Computed values

bare TiN(100) slab, reaction Mo(cht)(CO)3 → C10H7MoO3* + H* (by C-H scission, on the surface's metal atoms; Mo(cht)(CO)3 = tricarbonyl(cycloheptatriene)molybdenum) at a full inhibitor layer of ethanol (bound by EtOH → C2H5O* + ½ H2; 6.7 per nm²), 1.78 nm² cell / r²SCAN+rVV10 (remark: not checked against measurements; from a constrained structure, not a true saddle; its electronic state is in doubt; other bonds change too) / activation barrier (from the adsorbed state): 2.94 eV